{"compound": "orthorhombic TlI", "method": "DFT-r2SCAN", "remark": "doubtful: it includes the strain energy of another functional's geometry", "formation energy [eV per atom]": -0.87, "observed": "formation enthalpy -123.8 kJ/mol, or -0.6416 eV/atom (298 K)"}
{"compound": "6H-SiC", "system": "initial space group P63mc", "method": "MACE-MPA-0 (machine-learned potential)", "formation energy [eV per atom]": -0.28, "observed": "formation enthalpy -65.2 kJ/mol (6H, 298 K)"}
{"compound": "monoclinic HfWNb2N4", "space_group": "P2/m", "method": "DFT-r2SCAN", "remark": "doubtful: it includes the strain energy of another functional's geometry", "formation energy [eV per atom]": -1.02}
{"compound": "hexagonal YCrGe3", "space_group": "P63/mmc", "method": "PET-OMat-S (machine-learned potential)", "formation energy [eV per atom]": -0.34}
{"compound": "monoclinic ordered PtS0.5Se1.5", "space_group": "P21/m", "method": "r2SCAN+rVV10", "remark": "doubtful: it includes the strain energy of another functional's geometry", "formation energy [eV per atom]": -0.45}
{"compound": "monoclinic OsRuAs4", "space_group": "P2/m", "method": "DFT-PBEsol", "remark": "doubtful: it includes the strain energy of another functional's geometry", "formation energy [eV per atom]": -0.31}
{"compound": "hexagonal LuW6Sn6", "space_group": "P6/mmm", "method": "DFT-PBEsol", "formation energy [eV per atom]": 0.12}
{"compound": "trigonal PbMgSeTe", "space_group": "P3m1", "method": "DFT-PBEsol", "remark": "doubtful: it includes the strain energy of another functional's geometry", "formation energy [eV per atom]": -0.56}
{"compound": "orthorhombic AlPN2", "space_group": "Pmma", "method": "DFT (LDA)", "remark": "doubtful: it includes the strain energy of another functional's geometry", "formation energy [eV per atom]": -0.39}
{"compound": "PbTaNb2O6", "space_group": "Amm2", "method": "SCAN", "remark": "doubtful: it includes the strain energy of another functional's geometry", "formation energy [eV per atom]": -2.10}
{"compound": "orthorhombic YSc3AlInN6", "space_group": "Pmm2", "method": "DFT-PBE", "remark": "doubtful: it includes the strain energy of another functional's geometry", "formation energy [eV per atom]": -1.45}
{"compound": "cubic CaH2", "space_group": "Fm-3m", "method": "r2SCAN+rVV10", "formation energy [eV per atom]": -0.66, "observed": "CaH2 (Pnma): formation enthalpy -181.5 kJ/mol (single crystal, 298 K)"}